Computed values

[MACE-MPA-0 (machine-learned potential)] ordered Ga0.2Al0.8P0.2Sb0.8 [R3m, No. 160], +1% (0001) biaxial strain: frequency of the lowest Γ-point optical mode (negative values denote imaginary frequencies) = 36.78 cm-1
[r2SCAN+D4] alpha-B, +1.2% (0001) biaxial strain: frequency of the lowest Γ-point optical mode (negative values denote imaginary frequencies) = 487.5 cm-1, average high-frequency dielectric constant = 8.994, long-wavelength refractive index n∞ averaged over polarisation directions = 2.999, refractive index difference ne − no = -0.434; vs lab value: unstrained B (beta-rhombohedral, R-3m): electronic permittivity 8.4 (polycrystal, short-wavelength side of the 21 um absorption band); unstrained B (phase not stated): refractive index 3.4
[PET-OMat-S (machine-learned potential)] TlMgBiBr6 [P312]: frequency of the lowest Γ-point optical mode (negative values denote imaginary frequencies) = 22.71 cm-1
[PBEsol] Ga4SnSb2S [I-42m]: frequency of the lowest Γ-point optical mode (negative values denote imaginary frequencies) = 51.65 cm-1, mean κ_lat (T = 300 K) = 7.699 W/m-K, κL perpendicular to c at 300 K = 8.162 W/m-K, lattice contribution to the c-axis thermal conductivity at 300 K = 6.774 W/m-K, Tr(κL)/3 at 300 K with zero isotopic mass variance = 7.799 W/m-K
[SevenNet-l3i5 (machine-learned potential)] ordered In0.6Al0.4As0.2Sb0.8 [R3m, No. 160]: frequency of the lowest Γ-point optical mode (negative values denote imaginary frequencies) = 23.21 cm-1
[PBEsol] Ir3CoSb4Te4 [R3, No. 146], -2.4% (0001) biaxial strain: frequency of the lowest Γ-point optical mode (negative values denote imaginary frequencies) = 88.58 cm-1
[PET-OMat-S (machine-learned potential)] Pb3SnSeTe3 [P4/mmm]: frequency of the lowest Γ-point optical mode (negative values denote imaginary frequencies) = -44.19 cm-1
[r²SCAN] YGa3N4 [Pmm2], on the lattice of InGa3N4: frequency of the lowest Γ-point optical mode (negative values denote imaginary frequencies) = 102.5 cm-1, average high-frequency dielectric constant = 5.978, long-wavelength refractive index n∞ averaged over polarisation directions = 2.445
[HSE06] Be2HgS2Se [R3m, No. 160]: frequency of the lowest Γ-point optical mode (negative values denote imaginary frequencies) = 45.55 cm-1
[PBEsol] Sn3SiGe4 [Cm], +3% uniaxial strain along [001]: frequency of the lowest Γ-point optical mode (negative values denote imaginary frequencies) = 37.61 cm-1
[rVV10] MnPtTe4 [P2/m, No. 10] (remark: not the ground state): frequency of the lowest Γ-point optical mode (negative values denote imaginary frequencies) = 65.01 cm-1
[HSE06] RhPdCuAl [F-43m], at 12 GPa: frequency of the lowest Γ-point optical mode (negative values denote imaginary frequencies) = 204.0 cm-1